Computed values

crystal & lab value & theory & remark & result \\
\hline
cubic C (110) with a rhombohedral InSe (0001) overlayer & - & r2SCAN+rVV10 & - & work of separation (WoS) 0.34 J/m2; interfacial dipole shift 0.04 eV \\
SiC$_{2}$N$_{4}$ (111) with an Os (0001) overlayer & - & r2SCAN+rVV10 & this method failed a lab check: work of separation & work of separation (WoS) 0.84 J/m2 \\
PbCl$_{2}$ (001) with a SiO$_{2}$ (110) [I$\bar{4}$2d] overlayer & - & r2SCAN+rVV10 & - & work of separation (WoS) 0.32 J/m2 \\
IrO$_{2}$ (110) with a Ta$_{5}$B$_{6}$ (010) overlayer & - & r2SCAN+rVV10 & - & work of separation (WoS) 5.81 J/m2; closest atomic contact across the interface 2.07 Å; contact potential difference -1.57 eV \\
La$_{2}$Si$_{2}$O$_{7}$ (001) with a Mo$_{2}$C (010) overlayer & - & r2SCAN+rVV10 & this method failed a lab check: work of separation & work of separation (WoS) 1.51 J/m2 \\
W (110) on an α-cristobalite-type SiO$_{2}$ (111) substrate & - & r2SCAN+rVV10 & this method failed a lab check: a work of adhesion's change between two substrates & interfacial cleavage energy 0.54 J/m2; work of adhesion (limited to the metal's work of cohesion) 0.54 J/m2; contact angle θ 149 ° \\
P-43m Cu3TaTe4(110) on P-62m SrP(10-10) & - & r2SCAN+rVV10 & - & work of separation (WoS) 1.17 J/m2; interfacial dipole shift 1.58 eV \\
K$_{2}$Te (110) with a BiFeO$_{3}$ (11$\bar{2}$0) overlayer & - & r2SCAN+rVV10 & - & work of separation (WoS) 0.86 J/m2; interfacial dipole shift 0.42 eV \\
Mo (110) on a LiGaO$_{2}$ (100) substrate & - & r2SCAN+rVV10 & this method failed a lab check: a work of adhesion's change between two substrates & interfacial cleavage energy 1.85 J/m2; work of adhesion (limited to the metal's work of cohesion) 1.85 J/m2; contact angle θ 117 ° \\
trigonal SiO$_{2}$ (10$\bar{1}$0) with a Sc$_{2}$C (10$\bar{1}$0) overlayer & - & r2SCAN+rVV10 & this method failed a lab check: work of separation & work of separation (WoS) 2.50 J/m2 \\
AgMg (110) on a Mo$_{2}$C (101) substrate & - & r2SCAN+rVV10 & - & interfacial cleavage energy 2.34 J/m2; work of adhesion (limited to the metal's work of cohesion) 2.18 J/m2; contact angle θ 0 ° \\
P63/mmc WS2(0001) on Pn-3m SiC2N4(111) & - & r2SCAN+rVV10 & - & work of separation (WoS) 0.16 J/m2; closest atomic contact across the interface 3.21 Å \\
B$_{4}$C (010) with an YSi (010) overlayer & - & r2SCAN+rVV10 & this method failed a lab check: work of separation & work of separation (WoS) 2.43 J/m2 \\
P-6m2 WC(10-10) on R3m NiS(11-20) & - & r2SCAN+rVV10 & - & work of separation (WoS) 2.44 J/m2; closest atomic contact across the interface 1.77 Å; contact potential difference 0.07 eV \\
ZrMo$_{2}$O$_{8}$ (001) with a Cu$_{3}$NbSe$_{4}$ (110) overlayer & - & r2SCAN+rVV10 & - & work of separation (WoS) 0.35 J/m2 \\
I41md NbAs(001) on Fm-3m YB12(100) & - & r2SCAN+rVV10 & the work of separation and contact potential missed their lab checks & work of separation (WoS) 2.85 J/m2 \\
Ba$_{2}$ZnAs$_{2}$ (010) with a Pd$_{2}$Si (10$\bar{1}$0) overlayer & - & r2SCAN+rVV10 & this method failed a lab check: work of separation & work of separation (WoS) 1.25 J/m2 \\
monoclinic HfZrO$_{4}$ (001) [ferroelectric hafnia (100)] with a NbAs (001) overlayer & - & r2SCAN+rVV10 & this method failed a lab check: work of separation & work of separation (WoS) 1.61 J/m2 \\
Al$_{5}$C$_{3}$N (0001) with a NbAs (001) overlayer & - & r2SCAN+rVV10 & this method failed a lab check: work of separation & work of separation (WoS) 0.53 J/m2 \\
Fd-3m ZnAl2O4(111) on Pmc21 ScAlN2(100) [wurtzite (11-20)] & - & r2SCAN+rVV10 & - & work of separation (WoS) 2.57 J/m2; interfacial dipole shift 2.22 eV \\
KPrO$_{2}$ (10$\bar{1}$4) with a Cu$_{3}$VS$_{4}$ (100) overlayer & - & r2SCAN+rVV10 & - & work of separation (WoS) 0.89 J/m2; interfacial dipole shift 2.16 eV \\
trigonal SiO$_{2}$ (10$\bar{1}$0) with a SrSn$_{2}$As$_{2}$ (0001) overlayer & - & r2SCAN+rVV10 & this method failed a lab check: work of separation & work of separation (WoS) 0.44 J/m2 \\
Ca$_{2}$Al$_{2}$O$_{5}$ (010) with a W$_{2}$C (010) overlayer & - & r2SCAN+rVV10 & this method failed a lab check: work of separation & work of separation (WoS) 2.24 J/m2 \\
cubic CdS (110) with an Y$_{3}$Al$_{5}$O$_{12}$ (110) overlayer & - & r2SCAN+rVV10 & - & work of separation (WoS) 1.11 J/m2; interfacial dipole shift -0.98 eV \\
InGaP$_{2}$ (001) [zincblende (100)] with a Pb$_{2}$ZrTiO$_{6}$ (110) [perovskite (100)] overlayer & - & r2SCAN+rVV10 & - & work of separation (WoS) 1.13 J/m2; interfacial dipole shift -0.81 eV \\
stack of two FeSe monolayers & - & r2SCAN+rVV10 & this method failed a lab check: work of separation & reversible work of separation per unit interface area 0.297 J/m2 \\
TaAs (001) with a Ti$_{3}$AlC (100) overlayer & - & r2SCAN+rVV10 & - & work of separation (WoS) 2.67 J/m2; contact potential difference 0.07 eV \\
Fm-3m ThN(100) on P-43m Cu3NbSe4(100) & - & r2SCAN+rVV10 & this method failed a lab check: work of separation & work of separation (WoS) 1.25 J/m2 \\
trigonal SiO$_{2}$ (01$\bar{1}$1) with a RuAl (110) overlayer & - & r2SCAN+rVV10 & this method failed a lab check: work of separation & work of separation (WoS) 1.35 J/m2 \\
C2/m Ni3Sn4(001) on Pn-3m Cu2O(110) & - & r2SCAN+rVV10 & this method failed a lab check: work of separation & work of separation (WoS) 1.68 J/m2 \\
Pb (111) on an α-cristobalite-type SiO$_{2}$ (111) substrate & Pb on SiO2: work of adhesion 0.203 J/m² (1000 K, liquid metal, in He, sessile drop) & r2SCAN+rVV10 & this method failed a lab check: a work of adhesion's change between two substrates & interfacial cleavage energy 0.19 J/m2; work of adhesion (limited to the metal's work of cohesion) 0.19 J/m2; contact angle θ 126 ° \\
Pb$_{2}$ZrTiO$_{6}$ (100) [perovskite (110)] with a Cu$_{2}$CdGeTe$_{4}$ (110) overlayer & - & r2SCAN+rVV10 & - & work of separation (WoS) 0.46 J/m2; interfacial dipole shift 1.80 eV \\